DFT-HSE06 predicts that a (110) slab of LaZnAl in C2/m (3.9 Å slab) (remark: doubtful: it includes the strain energy of another functional's geometry) has a surface energy of 1.29 J m-2.
r²SCAN+SOC gives a (010) slab of Ag₃SeF₂ in Immm (7.7 Å slab) a surface energy of 0.38 J m-2.
DFT-PBEsol predicts that a (111) slab of VCr in Fd3̄m (6.6 Å slab) has a surface energy of 3.61 J m-2.
DFT-HSE06 predicts that a (001) slab of Mg₈Rh₂Au in C2/m (6.2 Å slab) (remark: doubtful: it includes the strain energy of another functional's geometry) has a surface energy of 1.11 J m-2.
GAM predicts that a (100) slab of ScCuB in Cmcm (3.4 Å slab) (remark: doubtful: it includes the strain energy of another functional's geometry) has a surface energy of 2.13 J m-2.
HSEsol gives the (010) surface of FePt3Ga in C2/c (7.2 Å film) (remark: doubtful: it includes the strain energy of another functional's geometry) a surface energy of 2.18 J m-2.
DFT-PBEsol gives a (100) slab of HfTiBi in Pnma (10.9 Å slab) a surface energy of 1.81 J m-2.
DFT-PBEsol predicts that a (001) slab of V₂Ru in Cmcm (10.5 Å slab) has a surface energy of 3.02 J m-2.
DFT-HSE06 predicts that the (110) surface of Rh5InAl4 in P4/mmm (8.4 Å film) (remark: doubtful: it includes the strain energy of another functional's geometry) has a surface energy of 1.99 J m-2.
r²SCAN+SOC predicts that a (010) slab of Ag₇Zn₂Ga₂ in Imm2 (17.6 Å slab) (remark: doubtful: it includes the strain energy of another functional's geometry) has a surface energy of 0.88 J m-2.
DFT-HSE06 predicts that the (10-10) surface of RhIn2 in P-62m (6.4 Å film) (remark: doubtful: it includes the strain energy of another functional's geometry) has a surface energy of 1.11 J m-2.
DFT-PBEsol predicts that a (010) slab of V₂IrTe₆ in C2/m (7.9 Å slab) has a surface energy of 0.89 J m-2.